## a-InGaZnO4, Zn atom (neighbours O at 1.93, 2.06, 2.11 and 2.44 Å; H at 1.71 Å; nearest metal Zn at 2.72 Å; 1.71 Å from the defect) at an O vacancy holding two H (charge 0; as two H on metals; the missing O was bonded to 2 In, 1 Ga and 1 Zn; nearest metals Ga at 2.1 Å, In at 2.2 Å, Zn at 2.3 Å, In at 2.5 Å and Zn at 3.2 Å)
LAK ΔSCF on r2SCAN geometries results
remark: not checked against measurements; a learned potential made the glass
ΔBE(Zn 2p) relative to the Zn mean in the defect-free film: -0.43 eV